crystal; space group; method; mean distance from the S site to its 6 nearest neighbours [Å]
monoclinic Ti₆C₅S; C2/m, #12; r2SCAN meta-GGA; 2.370
monoclinic PbGe₂S₃; P2₁/m, #11; GGA-PBEsol; 2.786